perovskite calcium metaplumbate by PBEsol+D3(BJ) (remark: doubtful: it includes the strain energy of another functional's geometry) → formation energy -2.0 eV per atom
Nb4SbSe8 (F-43m, no. 216) by HSE (remark: doubtful: it includes the strain energy of another functional's geometry) → formation energy -0.8 eV per atom